Calculated properties

Q: What does PBEsol at r2SCAN's lattice give for P on Si's site next to interstitial H in 4H-SiC (P63mc) (4H polytype, charge 0, Cs symmetry, local vibrational mode: the 3rd highest of 5)?
A: The harmonic wavenumber is 1316 1/cm.

Task: estimate the scalar-relativistic LDA result for a system of two uncharged Ca atoms in free space (lowest electronic state found, relative to the separate atoms) (remark: not checked against measurements).
Answer: interatomic potential at 3 Å 0.378 eV, interatomic potential at 3.25 Å 0.042 eV, interatomic potential at 3.5 Å -0.203 eV and interatomic potential at 3.75 Å -0.308 eV

Task: estimate the r2SCAN on r2SCAN+rVV10 geometries result for a free-standing (-101) slab of monoclinic (P21/c) Hf0.5Zr0.5O2 with 8 cation layers (Hf and Zr in alternate planes, with 5 H2O taken up on each face per 35 Å² cell) (remark: not checked against measurements; some molecules are loosely bound and turn easily; sensitive to the arrangement of H).
Answer: absolute vacuum-level difference between the two surfaces 0.00 eV

Task: estimate the ωB97X-D3(BJ) result for gaseous BeS (name: beryllium monosulfide).
Answer: zero-point vibrational energy 0.065 eV and ωe 1042 1/cm

Q: What does ωB97M-V//ωB97X-D3(BJ) give for the gas-phase ion-pair formation e⁻ + WHF4 → WF4⁺ + H⁻ + e⁻ (remark: not checked against measurements)?
A: The thermochemical onset at 0 K is 10.58 eV.

Task: estimate the r2SCAN-D4//PBE0-D3(BJ) result for the gas-phase reaction Mg(NMe2)2 → Mg(NMe2) + NMe2 (remark: not checked against measurements).
Answer: BDE at 298 K 248.1 kJ/mol

Task: estimate the scalar-relativistic LDA result for a pair of neutral P and Br atoms in vacuum (lowest electronic state found, spin-unrestricted) (remark: unlike r2SCAN's).
Answer: net number of unpaired spins at a separation of 0.6 Å 2

Task: estimate the r2SCAN+rVV10 result for N2O/Si(100)-(2×1)-H (one H bonded to each dimer atom) (coverage 0.85 per nm², intact) (remark: not checked against measurements; at best metastable, as a reacted form is lower in r2SCAN+rVV10).
Answer: adsorption energy E_ads (negative = exothermic) -0.18 eV

Task: estimate the RPBE on r2SCAN geometries result for solute Mo atoms in NTa (No. 187) (rich limits set by the pure elements or spontaneous vacancies, ignoring other compounds) (remark: the same calculation in r2SCAN missed its lab check).
Answer: Ta-rich equilibrium activation enthalpy of diffusion via V_Ta, with its most stable site as the zero of energy 6.21 eV and N-rich equilibrium activation enthalpy of diffusion via V_Ta, with its most stable site as the zero of energy 4.32 eV

Q: What does rev-vdW-DF2 on r2SCAN+rVV10 geometries give for single In atom on freestanding single-vacancy (SV) graphene, one C atom removed (remark: not checked against measurements)?
A: The activation energy for penetration of the sheet from the site where it lands is 4.33 eV.

Task: estimate the r2SCAN+rVV10 result for a freestanding rutile-type TiO2 (P42/mnm) nanosheet with (001) faces and a thickness of 7 cation layers (bare) (remark: not checked against measurements; these methods wrongly put other TiO2 phases below rutile).
Answer: ΔE vs. bulk rutile (P42/mnm) 714.1 meV per cation

Task: estimate the harmonic transition-state theory on RPBE//rev-vdW-DF2 result for the reaction AlClF2* → AlF2* + Cl* on Al/Ni-terminated NiAl(110) (remark: the saddle has no imaginary mode on a rigid slab).
Answer: log10 of the forward rate constant in s⁻¹ at 200 °C 5.9, log10 of the forward rate constant in s⁻¹ at 300 °C 7.2, log10 of the forward rate constant in s⁻¹ at 400 °C 8.0, base-10 logarithm of the per-site reverse rate constant in s⁻¹ at 300 °C and unit coverages 11.4 and common logarithm of the reaction probability per molecule striking the surface from the gas at 300 °C -0.6

Q: What does rev-vdW-DF2 give for CH3CH(CH3)NCHCH on the mixed nickel/silicon-terminated NiSi (111) surface?
A: The d_min(C–Si), adsorbate C to surface Si is 1.96 Å, the d_min(N–Si), adsorbate N to surface Si is 1.83 Å, the largest C-C bond length inside the adsorbate is 1.53 Å and the longest C–N bond in the adsorbed species is 1.50 Å.

Q: What does harmonic transition-state theory on optB88-vdW//rev-vdW-DF2 give for AlH2I(a) → AlHI(a) + H(a) on the Cu(111) facet (remark: the same calculation in rev-vdW-DF2 missed its lab check on barriers)?
A: The log10 of the forward rate constant in s⁻¹ at 200 °C is 12.3, the log10 of the forward rate constant in s⁻¹ at 300 °C is 12.5, the log10 of the forward rate constant in s⁻¹ at 400 °C is 12.6 and the common logarithm of the reaction probability per molecule striking the surface from the gas at 300 °C is 0.0.

Task: estimate the HSE06-D3(BJ)//r2SCAN+rVV10 result for the reaction [C2H3O2]* + Mo(C6H6)2 → [C2H3O2]Mo(C6H6)* + C6H6 at a full inhibitor layer of acetic acid (bound by AcOH + NH2* → C2H3O2* + NH3; 4.3 per nm²), less one molecule per cell, on a-Si3N4 with 4.3 NH2/nm² and 4.3 NH/nm² (1.16 nm² cell) (remark: not checked against measurements; a structure isn't fully relaxed; from a constrained structure, not a true saddle; its edge-sharing tetrahedra may be unusually reactive; one patch of a glass that a learned potential made; the slab has a lower form; the true top may be higher).
Answer: transition-state level, with the zero of energy at the separated reactants -0.10 eV

Q: What does r²SCAN give for Ru at the coincidence interface of Cu(111) with N-terminated wurtzite AlN(000-1) (one solute atom per 0.72 nm², matched at 13:9 surface cells, rotated by 13.9°, AlN strained by -2.2% and -2.2%) (remark: not checked against measurements; an idealized interface, with no sites tried inside the AlN; the fracture surfaces are metastable; a lower, rearranged form isn't counted; the conductor would break within itself first)?
A: The ΔE_seg^s, bulk Cu substitutional site → Cu fracture surface (negative if segregation is favored) is 0.03 eV.